Computed values

## LaYNb2O8 [C2], neutral Nb vacancy (site 2 of 2), 24-atom cell, from the pure elements
SevenNet-0 (machine-learned potential) results
formation energy: 12.41 eV

## In2Sc2YN5 [R3m, no. 160], V_N^0 (site 5 of 5), relative to the pure elements, supercell of 30 atoms
DFT (PBEsol) results
remark: doubtful: it includes the strain energy of another functional's geometry
formation energy: 2.38 eV

## AlScIn2O6 [P-6m2, no. 187], V_Sc^0, relative to the pure elements, supercell of 40 atoms
DFT (PBEsol) results
formation energy: 13.42 eV

## Bi4Se3Te3 [Cm, no. 8], V_Te^0 (site 1 of 3), relative to the pure elements, supercell of 30 atoms
r²SCAN+D3(BJ) results
formation energy: 1.80 eV

## IrO2 [P42/mnm], neutral Ir vacancy, 24-atom cell, O-rich
DFT (PBEsol) results
formation energy: 0.45 eV

## Ge2Si3 [Cm, no. 8], V_Ge^0 (next to 4 Si), 30-atom supercell, Si-rich conditions
PET-OMat-S (machine-learned potential) results
formation energy: 3.58 eV

## Pt3TeSe5 [P3m1, no. 156], V_Se^0 (site 1 of 5), relative to the pure elements, supercell of 36 atoms
rev-vdW-DF2 results
remark: doubtful: it includes the strain energy of another functional's geometry
formation energy: 1.72 eV

## TiSTe, V_Ti^0 in a sheet, 36-atom simulation cell, biaxially strained in-plane by +3%, relative to the pure elements
r²SCAN+D3(BJ)-ATM results
remark: doubtful: it includes the strain energy of another functional's geometry
formation energy: 4.31 eV

## cubic gallium antimonide, V_Ga^0, 32-atom supercell, Ga-rich conditions
DFT-LDA results
remark: doubtful: it includes the strain energy of another functional's geometry
formation energy: 1.60 eV

## ZrHfCN [Pmn21, no. 31], C_i^0, relative to the pure elements, supercell of 32 atoms
DFT (PBE) results
formation energy: 2.98 eV

## C15 Rh2Y, V_Rh^0, 24-atom supercell, Rh-rich conditions
DFT (PBE) results
remark: doubtful: it includes the strain energy of another functional's geometry
formation energy: 2.11 eV

## Pt5S4Se6 [P1, no. 1], V_Pt^0 (site 4 of 5), relative to the pure elements, supercell of 30 atoms
MS2 results
remark: doubtful: it includes the strain energy of another functional's geometry
formation energy: 3.03 eV